First-principles data

pristine rhodium (111) substrate, surface Rh atom (bonded to 9 Rh, and to W of the adsorbate; 0.1 Å above the adsorbate-free surface's top heavy atom) beside intact adsorbed WF6, coverage 1.01 per nm² by r²SCAN on r²SCAN+rVV10 geometries => Rh Bader charge (ground state) -0.29 e, Bader charge of Rh with the core hole (hole charge included) -0.37 e